Calculated properties

| formula | space group | system | functional | remark | result |
|---|---|---|---|---|---|
| HfZrO4 | Pc | W on Hf's site next to a vacancy of Zr, polar orthorhombic phase, Hf and Zr in alternate (001) planes, charge -2, atom: W with 7 O at 1.78 to 2.58 Å, part of the defect | r2SCAN ΔSCF | such values missed their lab check, which had only other elements | W 4f core-level binding energy shift relative to substitutional W on the Hf site in charge state +2 -0.77 eV; initial-state contribution to the W 4f core-level shift relative to substitutional W on the Hf site in charge state +2 -0.91 eV; final-state screening term in ΔE_B(W 4f) relative to W_Hf(q = +2) 0.14 eV |
| 2H-tungsten disulfide | P6_3/mmc, #194 | complex of C substituting for S and a S vacancy defect, 2H polytype, at the measured lattice, charge 0, atom: W with 1 C at 1.97 Å and 4 S at 2.37 to 2.39 Å, 2.0 Å from the defect | PBEsol ΔSCF on r2SCAN geometries | such values missed their lab check, which had only other elements | W 4f core-level shift (CLS) referenced to the ideal bulk crystal -0.18 eV |
| 2H-tungsten diselenide | - | complex of a Se vacancy defect and an interstitial H atom, 2H polytype, at the measured lattice, charge +1, atom: W with 1 H at 2.05 Å and 5 Se at 2.51 to 2.53 Å, 2.0 Å from the defect | HSE06 ΔSCF on r2SCAN geometries | such values missed their lab check, which had only other elements | W 4f core-level shift (CLS) referenced to the ideal bulk crystal 0.64 eV |